We ran r2SCAN+rVV10 on r2SCAN geometries on one impact of a neutral 25 eV Ar atom on α-cristobalite SiO₂(101) with 4.9 Si–H per nm² (incident along the normal, on a line that passes 0.66 Å from H 0.8 Å above the top and 1.16 Å from Si 0.5 Å below the top, slab at 0 K) (remark: not checked against measurements; an atom too slow to escape was removed all the same; one trajectory, not a mean) and found that its net energy change of the relaxed slab plus any departed species at rest, relative to the pristine slab and the free projectile is 4.49 eV.